Simulation summary

crystal & case & theory & remark & Ea(from adsorbed state, 250 °C) in the Arrhenius rate law [eV] & log10(ν / s⁻¹) of the reaction out of the adsorbed state at 250 °C & log k (base 10, k in s⁻¹) for the surface reaction from the adsorbed state at 250 °C & log10 kr (reverse reaction, kr in s⁻¹) at 250 °C & log10 of the reactive uptake coefficient at 250 °C \\
\hline
methyl-terminated amorphous SiO₂ with residual OH (2.8 Si-CH₃ and 1.4 OH per nm²), a model of SiOCH & reaction OH* + OctPO3H2 → C8H18O3P* + H2O (OctPO3H2 = octylphosphonic acid), A = 2.90 nm², P = 10 Pa & transition-state theory on r2SCAN+rVV10 & this method missed its lab check on sticking probabilities; one patch of a glass that a learned potential made; the slab may have a lower form & 0.77 & 11.6 & 4.2 & 8.2 & -3.2 \\